Calculated properties

Within CCSD(T)//PBE0-D3(BJ), the gas-phase reaction SiCl4 + H2O → SiCl3(OH) + HCl (remark: not checked against measurements; the barrier from the reactants' complex may be much higher) is found to have a H_TS − ΣH(separated reactants) at 298 K, one step of 95.9 kJ mol⁻¹. the gas-phase reaction Al(CH3)2I → Al(CH2)I + CH4 was studied in optB88-vdW//PBE0-D3(BJ) (remark: the same calculation in ωB97M-V missed its lab check on main-group barriers), where its single-step activation enthalpy at 298 K equals 304.1 kJ mol⁻¹. the gas-phase reaction W(NEtMe)6 + NH3 → W(NH2)(NEtMe)5 + HNEtMe was studied in ωB97M(2)//PBE0-D3(BJ) (remark: not checked against measurements; the barrier from the reactants' complex may be much higher), where its H_TS − ΣH(separated reactants) at 298 K, one step equals 260.8 kJ mol⁻¹. the gas-phase reaction Ru(chd)(CO)2 + Si(OH)(OSiH3)3 → RuH(OSi(OSiH3)3)(chd)(CO)2 (second reactant: a molecular model of a lone silanol; surface modeled: silica; chd: 1,3-cyclohexadiene) was studied in ωB97M-V//ωB97X-D3(BJ) (remark: not checked against measurements; part of the path wasn't followed, so the barrier may be higher), where its activation enthalpy at 298 K relative to the separated reactants on the singlet surface equals 54.2 kJ mol⁻¹. the gas-phase reaction AlCl2(NMe2) → AlHCl2 + MeN=CH2 was studied in r2SCAN-D4//PBE0-D3(BJ) (remark: not checked against measurements; the saddle lies below the separated products), where its single-step enthalpy barrier at 298 K equals 148.6 kJ mol⁻¹. the gas-phase reaction SiHMe3 + HF → SiMe3F + H2 was studied in ωB97M-V//PBE0-D3(BJ) (remark: not checked against measurements; the barrier from the reactants' complex may be much higher), where its H_TS − ΣH(separated reactants) at 298 K, one step equals 112.1 kJ mol⁻¹, its one-step free-energy barrier at T = 298 K and p = 1 bar, measured from the isolated reactants equals 152 kJ mol⁻¹, its one-step free-energy barrier at T = 500 K and p = 1 bar, measured from the isolated reactants equals 179 kJ mol⁻¹ and its one-step free-energy barrier at T = 700 K and p = 1 bar, measured from the isolated reactants equals 207 kJ mol⁻¹. Within ωB97M-V//ωB97X-D3(BJ), the bimolecular gas-phase insertion step SiCl2 + WOF4 → WO(SiCl2F)F3 (remark: this method missed its lab check on activation energies) is found to have an activation enthalpy at 298 K relative to the separated reactants on the singlet surface of -11.6 kJ mol⁻¹. the gas-phase reaction AlMeCl2 + HF → AlMeFCl + HCl was studied in ωB97M-V//PBE0-D3(BJ) in PySCF (remark: not checked against measurements; the saddle lies below the separated products; the reactants first form a complex; the barrier from the reactants' complex may be much higher), where its H_TS − ΣH(separated reactants) at 298 K, one step equals -38.7 kJ mol⁻¹. the gas-phase reaction AlMeCl2 + H2O → AlMeCl(OH) + HCl was studied in r2SCAN-D4//ωB97M-V (remark: not checked against measurements; the saddle lies below the separated products; the reactants first form a complex; the barrier from the reactants' complex may be much higher), where its H_TS − ΣH(separated reactants) at 298 K, one step equals -22.0 kJ mol⁻¹. Within PBE0-D3(BJ)//ωB97X-D3(BJ), the gas-phase silylation Ni(CH2CHCH2)Cp + SiH2Cl2 → Ni(SiHCl2)Cp + CH3CHCH2 (remark: not checked against measurements; part of the path wasn't followed, so the barrier may be higher) is found to have an activation enthalpy at 298 K relative to the separated reactants on the singlet surface of 44.4 kJ mol⁻¹. the gas-phase ligand exchange Cu(acac)2 + SiH2Cl2 → Cu(acac)Cl + SiH2ClOC(CH3)(CHC(CH3)(O)) (acac: acetylacetonate) was studied in PBE0-D3(BJ)//ωB97X-D3(BJ) (remark: not checked against measurements), where its ΔH‡(298 K) relative to separated reactants on the doublet surface equals 49.6 kJ mol⁻¹. Within ωB97M(2)//PBE0-D3(BJ), the gas-phase reaction P(vinyl)3 → PH(vinyl)2 + C2H2 (remark: not checked against measurements) is found to have a single-step enthalpy barrier at 298 K of 292.9 kJ mol⁻¹. the gas-phase reaction B(NHMe)3 → BH(NHMe)2 + HN=CH2 was studied in r2SCAN-D4//PBE0-D3(BJ) (remark: not checked against measurements), where its single-step enthalpy barrier at 298 K equals 309.7 kJ mol⁻¹. the gas-phase reaction Zn(tBu)Cl → ZnHCl + Me2C=CH2 was studied in ωB97M-V//PBE0-D3(BJ) (remark: not checked against measurements), where its single-step enthalpy barrier at 298 K equals 220.3 kJ mol⁻¹, its ΔG^‡ for one step at 298 K, 1 bar equals 218 kJ mol⁻¹, its ΔG^‡ for one step at 500 K, 1 bar equals 216 kJ mol⁻¹ and its ΔG^‡ for one step at 700 K, 1 bar equals 214 kJ mol⁻¹. the gas-phase reaction Mo(CO)5 + Si(OH)(NH2)3 → MoH(OSi(NH2)3)(CO)5 (second reactant: a molecular model of a silanol on nitride; surface modeled: silicon nitride) was studied in PBE0-D3(BJ)//ωB97X-D3(BJ) (remark: not checked against measurements), where its activation enthalpy at 298 K relative to the separated reactants on the singlet surface equals 83.4 kJ mol⁻¹. the gas-phase reaction Ti(OMe)4 + H2O → Ti(OH)(OMe)3 + MeOH was studied in ωB97M-V//PBE0-D3(BJ) (remark: not checked against measurements; the saddle lies below the separated products; the barrier from the reactants' complex may be much higher), where its H_TS − ΣH(separated reactants) at 298 K, one step equals 8.6 kJ mol⁻¹, its one-step free-energy barrier at T = 298 K and p = 1 bar, measured from the isolated reactants equals 60 kJ mol⁻¹, its one-step free-energy barrier at T = 500 K and p = 1 bar, measured from the isolated reactants equals 92 kJ mol⁻¹ and its one-step free-energy barrier at T = 700 K and p = 1 bar, measured from the isolated reactants equals 122 kJ mol⁻¹. Within CCSD(T)//PBE0-D3(BJ), the gas-phase reaction InMe2(dmp) + H2O → InMe(OH)(dmp) + CH4 (dmp: 3-dimethylaminopropyl) (remark: not checked against measurements; the barrier from the reactants' complex may be much higher) is found to have a H_TS − ΣH(separated reactants) at 298 K, one step of 71.1 kJ mol⁻¹. Within ωB97M-V//PBE0-D3(BJ), the gas-phase reaction BBr3 + H2S → BBr2(SH) + HBr (remark: not checked against measurements; the barrier from the reactants' complex may be much higher) is found to have a H_TS − ΣH(separated reactants) at 298 K, one step of 73.3 kJ mol⁻¹, a one-step free-energy barrier at T = 298 K and p = 1 bar, measured from the isolated reactants of 115 kJ mol⁻¹, a one-step free-energy barrier at T = 500 K and p = 1 bar, measured from the isolated reactants of 145 kJ mol⁻¹ and a one-step free-energy barrier at T = 700 K and p = 1 bar, measured from the isolated reactants of 173 kJ mol⁻¹. Within CCSD(T)//ωB97X-D3(BJ), the gas-phase oxidative addition RhCp + NH3 → RhH(NH2)Cp (remark: the same calculation in ωB97M-V missed its lab check on activation energies; its basis overbinds saddles with such heavy atoms, so the barrier is probably too low) is found to have an activation enthalpy at 298 K relative to the separated reactants on the triplet surface of 0.9 kJ mol⁻¹. Within PBE0-D3(BJ), the gas-phase reaction SiI3N(C(CH3)(NCH3))(CH3) → CH3NC(CH3)NCH2 + SiHI3 (remark: the same calculation in ωB97M-V missed its lab check on main-group barriers) is found to have a single-step activation enthalpy at 298 K of 231.8 kJ mol⁻¹ and a ΔS‡ at 298 K and 1 bar for one step of -14 J/(mol K). Within ωB97M-V//PBE0-D3(BJ), the gas-phase reaction Zr(OMe)3(OiPr) → Zr(OH)(OMe)3 + propene (remark: not checked against measurements) is found to have a single-step enthalpy barrier at 298 K of 267.5 kJ mol⁻¹, a ΔG^‡ for one step at 298 K, 1 bar of 266 kJ mol⁻¹, a ΔG^‡ for one step at 500 K, 1 bar of 265 kJ mol⁻¹ and a ΔG^‡ for one step at 700 K, 1 bar of 264 kJ mol⁻¹. Within PBE0-D3(BJ)//ωB97X-D3(BJ), the gas-phase reaction HF + SiH(NH2)3 → H2 + SiF(NH2)3 (second reactant: a molecular model of a hydride on nitride; surface modeled: silicon nitride) (remark: not checked against measurements) is found to have an activation enthalpy at 298 K relative to the separated reactants on the singlet surface of 71.7 kJ mol⁻¹. Within PBE0-D3(BJ)//ωB97X-D3(BJ), the gas-phase silylation ZrCl4 + SiHCl3 → Zr(SiCl3)Cl3 + HCl (remark: not checked against measurements; the saddle lies below the separated products) is found to have an activation enthalpy at 298 K relative to the separated reactants on the singlet surface of 174.1 kJ mol⁻¹. Within rev-vdW-DF2//ωB97M-V, the gas-phase reaction SiCl3OH → SiCl2O + HCl (remark: the same calculation in ωB97M-V missed its lab check on main-group barriers; the saddle lies below the separated products) is found to have a single-step activation enthalpy at 298 K of 219.6 kJ mol⁻¹.